Simulation summary

According to PET-MAD corrected by r2SCAN, by classical dynamics, Cu$_{15}$Zr$_{16}$N$_{16}$S$_{16}$ (space group R3m) (element: Cu, temperature: 600, vacancies: 0) has a log Cu tracer diffusivity (or upper bound) in the defect-free crystal at 600 K of -5.63 log₁₀ of cm²/s and a Cu diffusion activation energy E$_a$ (pristine crystal, MD with a DFT-corrected MLIP) of 0.26 eV.
At the r²SCAN level, RaCu$_9$Al$_4$ (space group I4/mcm) shows a magnetization M of 0.00 μ_B/atom.
At the r2SCAN+rVV10 level, Cd3Sn2TeI4Br4 (space group P-3m1) shows a mean atomic volume of 33.4 Å³/atom.
At the r²SCAN level, the (101) surface plane of Ni$_2$Pt$_9$CuZn$_3$Al (space group Pmmm) shows an E$_{surf}$ of 1.60 J/m^2.
At the r²SCAN level, VW (space group Cmmm) shows a mean atomic volume of 14.5 Å³/atom.
According to r²SCAN, Heusler Rh$_2$TiSn has a ρ of 9.85 g/cm³, an E$_{hull}$ (compound itself excluded from the hull) of 78 meV atom⁻¹, a cohesive energy of the solid of 5.41 eV per atom and a density of states at the Fermi level of 0.99 per eV per atom.
At the HSE level, Be$_6$Ga$_8$AlSi$_6$B$_3$N$_{24}$ (space group P1) shows a mean atomic volume of 8.9 Å³/atom.
According to HSE, NaLa$_2$NS$_2$ (space group P$\bar{3}$m1) has a calculated direct band gap of 2.29 eV.
According to r2SCAN+rVV10, the (110) surface plane of garnet-type Sr$_3$In$_2$Ge$_3$O$_{12}$ has a VBM depth below vacuum of 5.38 eV.
At the r2SCAN+rVV10 level, the (210) surface plane of Ca$_3$SnSe$_4$ (space group Pm$\bar{3}$m) shows an E$_{surf}$ of 0.69 J/m^2.
At the r²SCAN level, KPt$_4$CdB$_2$ (space group I$\bar{4}$2m) shows an E$_{form}$ of -0.36 eV per atom.
At the r²SCAN level, the (110) surface plane of ZrZn$_3$ (space group Pm$\bar{3}$m) shows an E$_{surf}$ of 1.64 J/m^2.